compound & space group & method & result \\
\hline
Co$_{2}$Cu$_{2}$Ni$_{3}$ & Cm & DFT-r2SCAN & calculated electronic band gap 0.00 eV \\
HfPo & P6$_{3}$/mmc & N12 & average v$_{F}$ 2.261 10⁵ m/s \\